DFT results

| Formula | Symmetry | Method | Result |
|---|---|---|---|
| Mg2ScTaO6 | P-1 | HSE06 hybrid DFT | theoretical least direct gap 5.81 eV |
| PaO2(IO3) | Pmn2_1 | HSE06 hybrid DFT | theoretical least direct gap 4.39 eV; theoretical band gap with spin-orbit coupling 3.67 eV |